Computed values

| Crystal | Space group | Functional | Result |
|---|---|---|---|
| C8H9BrN2O | P21, monoclinic | r²SCAN+rVV10 | electron band mass 2.30 m_0 |
| CuPd2Mg | Fm-3m, cubic | r²SCAN | calculated Eg 0.00 eV |
| GaPdHf4 | I422, tetragonal | r²SCAN | Ga 4p orbital occupancy per atom 2.6; centroid of the occupied Ga 4p PDOS (EF = 0) -2.75 eV |
| Co2FeMn | P4/mmm, tetragonal | r²SCAN | on-site magnetic moment m_Mn 3.25 Bohr magnetons; on-site magnetic moment m_Fe 2.96 Bohr magnetons; on-site magnetic moment m_Co 1.74 Bohr magnetons |
| AlCu2Ca6 | Immm, orthorhombic | r²SCAN | nearest-neighbour spacing d(Cu–Cu) 2.44 angstrom; minimum Ca–Cu interatomic distance 3.00 angstrom; minimum Ca–Al interatomic distance 3.23 angstrom |
| gallium chloride | C2/m, monoclinic | r²SCAN+rVV10 | average Bader charge of Ga 1.64 e; average Bader charge of Cl -0.55 e |
| CrCu2K3Cl9 | C2/m, monoclinic | r²SCAN+U | on-site magnetic moment m_Cu 0.31 Bohr magnetons; on-site magnetic moment m_Cr 2.75 Bohr magnetons |
| SnAgTi6 | P-6m2, hexagonal | r²SCAN | density of states at the Fermi level with spin-orbit coupling 0.59 per eV per atom |
| Pb2OClF | Cmme, orthorhombic | HSE06 | calculated Eg 3.56 eV |
| AgNa3Ge | Cmcm, orthorhombic | r²SCAN | free-carrier plasma frequency 1.23 eV; vF,rms 3.26 ×10⁵ m/s; product of resistivity and mean free path 113 ×10⁻¹⁶ Ω m²; smallest principal plasma frequency 0.57 eV; largest principal plasma frequency 1.54 eV; product of bulk resistivity and mean free path (ρ0λ) along the optimal axis 73.1 ×10⁻¹⁶ Ω m² |
| Y2Pt4AgGe3 | P-4m2 | r²SCAN | imaginary dielectric function ε2 (interband only) at 0.5 eV 86; imaginary dielectric function ε2 (interband only) at 0.75 eV 43; imaginary dielectric function ε2 (interband only) at 1 eV 24; imaginary dielectric function ε2 (interband only) at 1.25 eV 21; imaginary dielectric function ε2 (interband only) at 1.5 eV 18; imaginary dielectric function ε2 (interband only) at 2 eV 9.1 |
| Cu15Mn2Sr2 | R-3m, rhombohedral | r²SCAN | net magnetic moment μ 0.00 Bohr magnetons per atom |
| PdKPSe4 | I4/mcm, tetragonal | r²SCAN+rVV10 | mean energy of the filled selenium 4p states measured from the valence band edge -2.64 eV |
| Sn2Ag2Y | I4/mmm, tetragonal | r²SCAN | resistivity–mean free path product along the worst axis 26.6 ×10⁻¹⁶ Ω m² |
| KAgMgCl4 | P21/m | r²SCAN+rVV10 | electron effective mass along [100] 0.44 m_0; electron effective mass along [010] 0.45 m_0; me* (⊥ ab) 0.51 m_0 |
| Ba4PdO6 | R-3c | r²SCAN | ratio of bulk to shear moduli (K/G) 2.14; speed of longitudinal sound waves 4.59 km/s; vt 2.46 km/s; average elastic wave velocity vm 2.75 km/s; θD 316 K; κph,min 0.79 W/(m K) |